- ordered Ge0.375Si0.625 [Amm2], +2% biaxial strain in the (100) plane, other dimensions held: DFT (PBE) (remark: doubtful: the gap is so narrow that the bands may be inverted) mean electron mass 0.11 electron masses
- TaBiCa2O6 [I4/m]: DFT (PBE) hole mass (harmonic mean over directions) 0.472 m_e